DFT results

* Pd4SiSr (Pmma, #51), neutral vacancy on the Pd sublattice (site 1 of 3), pure-element reservoirs, 24-atom supercell: OFR2 (remark: doubtful: it includes the strain energy of another functional's geometry) defect formation energy 1.58 eV